Computed values

| Compound | Symmetry | System | Theory | Remark | Result |
|---|---|---|---|---|---|
| Mn-Co-Al compound MnCo2Al | Pm-3m, cubic | - | WC | - | spin polarization P close to the Fermi level 60.35 %; largest local spin magnetic moment μ_spin 2.693 μB |
| cesium sodium vanadium iodide Cs2NaVI6 | P-3m1, trigonal | - | PBEsol | - | spin polarization P close to the Fermi level 100 %; largest local spin magnetic moment μ_spin 1.930 μB; G_VRH 4.29 GPa; aggregate Young's modulus Y (VRH) 11.17 GPa; second-order elastic constant C11 26.26 GPa; second-order elastic constant C12 9.35 GPa |
| Ce-Cu-Sn compound CeCu2Sn2 | I4/mmm, tetragonal | - | PBEsol | - | spin polarization P close to the Fermi level 85.42 %; largest local spin magnetic moment μ_spin 0.667 μB |
| Se6Te2VW3 | P-6m2, hexagonal | - | LDA | - | spin polarization P close to the Fermi level -11.13 %; largest local spin magnetic moment μ_spin 0.621 μB |
| zirconium tungsten chromium nitride ZrW3CrN5 | R3m, rhombohedral | - | TM | - | spin polarization P close to the Fermi level 13.26 %; largest local spin magnetic moment μ_spin 2.668 μB |
| Hf4Fe3Ir | P4/mmm | - | vdW-DF-cx | doubtful | spin polarization P close to the Fermi level 56.82 % |
| ytterbium europium bismuth oxide Yb2Eu2Bi2O | I4/mmm, tetragonal | +3% biaxial strain in the (001) plane | PBEsol | 4f moments left out | spin polarization P close to the Fermi level 98.10 %; largest local spin magnetic moment μ_spin 6.623 μB; strain-induced change in total energy 16.15 meV/atom; half-trace of the in-plane stress tensor (compression negative) 3.293 GPa |
| PbCuPt2O6 | Cmmm | - | PBEsol | - | spin polarization P close to the Fermi level -29.50 %; largest local spin magnetic moment μ_spin 0.246 μB |
| bismuth vanadium fluoride BiVF6 | Fm-3m, cubic | - | v2-sregTM | - | spin polarization P close to the Fermi level 100 %; largest local spin magnetic moment μ_spin 1.842 μB |
| Fe-Co-In compound FeCo4In5 | P4/mmm, tetragonal | - | PBEsol | doubtful | spin polarization P close to the Fermi level -12.38 % |
| Al2CuInO5 | P3m1 | on the lattice of Sc2CuInO5 | r2SCAN+rVV10 | doubtful | spin polarization P close to the Fermi level -61.79 % |
| copper silver iridium bromide CuAgIrBr6 | R3, rhombohedral | +1.2% biaxial strain in the (0001) plane | optPBE-vdW | doubtful: the smearing may have much effect on the result | spin polarization P close to the Fermi level -38.04 %; largest local spin magnetic moment μ_spin 0.296 μB |
| Mg-Zr-Co compound MgZr4Co5 | P4/mmm, tetragonal | - | MS1 | - | spin polarization P close to the Fermi level 27.44 % |
| Co-Pt compound CoPt7 | Fm-3m, cubic | +2% biaxial strain in the (001) plane | HISS | - | spin polarization P close to the Fermi level -33.74 %; largest local spin magnetic moment μ_spin 2.570 μB |
| SrMn7O12 | Im-3 | -3% biaxial strain in the (001) plane | PBEsol | - | spin polarization P close to the Fermi level -18.73 %; largest local spin magnetic moment μ_spin 3.748 μB; strain-induced change in total energy 19.83 meV/atom; half-trace of the in-plane stress tensor (compression negative) -10.30 GPa |
| silver copper oxide Ag2Cu2O3 | I4_1/amd, tetragonal | at 9 GPa | WC | - | spin polarization P close to the Fermi level 3.16 % |